| Compound | Space group | Case | Functional | Remark | Result |
|---|---|---|---|---|---|
| LiNaS | F-43m | - | DFT-LDA | - | computed band gap 3.14 eV |
| BaSrHfZrO6 | F-43m | - | RPBE | doubtful: the cell and its end members may not have kept one structure | E_mix (ref. BaSrHf2O6 and BaSrZr2O6, both Fm-3m) -0.124 meV/atom |
| HgGeNAs (11-20) surface | P3m1 | film thickness 3.9 Å | TPSS | - | ionisation energy 5.20 eV |
| TaWMo | I4mm | - | SevenNet-0 (machine-learned potential) | - | volume per atom 16.7 A^3/atom |
| AuCu2Sn (100) surface | Ama2 | film thickness 6.5 Å | DFT (PBE) | - | mean density of states in a window of roughly ±0.2 eV centred on E_F 0.393 states/eV per atom |
| rutile titania | - | neutral Va_{Ti} center, O-rich environment, 24 atoms per supercell | DFT (PBEsol) | doubtful | ΔE_f 5.70 eV |
| GeSi4 | R3m | neutral Va_{Si} center (site 7 of 8), Ge-rich environment, 30 atoms per supercell | DFT (PBEsol) | - | ΔE_f 3.47 eV |
| monoclinic bismuth antimonate | C2/c | neutral Sb_{Bi} center, supercell size: 36 atoms | DFT (PBE) | - | computed largest eigenvalue gap in the neighborhood of the Fermi level 2.286 eV; computed energy gap between occupied and unoccupied states 2.286 eV |